1. Mn-substituted Si (Fd-3m, dopant site fraction 3.12%, dopant density 1.5×10²¹ cm⁻³), regularly spaced neutral dopants, constrained to the pristine r2SCAN cell: r2SCAN mean linear eigenstrain of the cell 0.175 %, Δa/a per unit doping concentration 1.13 Å3
2. 3C polytype of SiC (F-43m) with cadmium substituting for 3.12% of the silicon at a dopant density of 1.5×10²¹ cm⁻³, regularly spaced neutral dopants, constrained to the pristine r2SCAN cell: r2SCAN (remark: not checked against measurements) mean linear eigenstrain of the cell 0.518 %, Δa/a per unit doping concentration 3.43 Å3, theoretical band gap change due to dopant-induced lattice strain alone 0.010 eV